First-principles data

With r²SCAN+rVV10//rev-vdW-DF2, we obtain for SiCH3 on Si-terminated C54-TiSi2(111) (remark: the same calculation in rev-vdW-DF2 missed its lab check) an energy of formation from CH4(g), SiH4(g) and H2(g) of 0.12 eV.
Calculations on SiC* on Ru(10-15) with r²SCAN+rVV10//rev-vdW-DF2 (remark: the same calculation in rev-vdW-DF2 missed its lab check) yield an energy of formation from CH4(g), SiH4(g) and H2(g) of -0.25 eV.
With HISS, we obtain for C_i near the SiO2/4H-SiC(11-20) interface (4.7 Å into the amorphous SiO2 from interface 1, bonded to 2 O + 1 Si at charge +2, bonded to 1 O + 2 Si at charge -2, Fermi level at the VBM of 4H-SiC, against graphite) (remark: one site in one model; includes a wider rearrangement of the stack; not checked against measurements) a ΔEf, charge state 0 of 4.82 eV.
With RPBE//rev-vdW-DF2, we obtain for H adatom on Rh(111) precovered with 3.0 I atoms per nm² (surface cell area 1.01 nm²) (remark: the same calculation in rev-vdW-DF2 missed its lab check on clean surfaces) a formation energy relative to H2(g) of -0.35 eV and a change in adsorption energy relative to the clean surface (positive = weaker binding) of 0.03 eV.
Calculations on H_i near the a-Al2O3/a-In3GaZn2O8 interface (0.2 Å inside a-Al2O3 from interface 2, coordinated by 1 O (q = +1) or 1 Ga (q = -1), EF = EV of a-In3GaZn2O8, H2 molecule reference) with r2SCAN (remark: one site in one model; not checked against measurements) yield a ΔEf, charge state +1 of -2.42 eV and a ΔEf, charge state -1 of 2.94 eV.
With HSE06, we obtain for the O2 interstitial in amorphous InGaZnO4 with a low mass density of 5.53 g cm⁻³ (site next to a void, relaxing at q = 0 to triplet O2 with no O–metal bonds, Fermi level at the CBM, referenced to gas-phase O2) (remark: a learned potential made the glass; not checked against measurements, and a related check on crystals missed; without dispersion; one site in one model) a ΔEf (charge 0) of 0.62 eV and a ΔEf (charge -1) of 0.11 eV.
With RPBE//rev-vdW-DF2, we obtain for boron adatom on the (321) surface of molybdenum (remark: the same calculation in rev-vdW-DF2 missed its lab check) a formation energy (reference species: BH3(g), H2(g)) of -1.11 eV.
Calculations on CH3C(CH2)NCHC adsorbed on Si-terminated CoSi2(111) with rev-vdW-DF2 (remark: this method missed its lab check) yield an energy of formation from CH4(g), NH3(g) and H2(g) of 5.84 eV.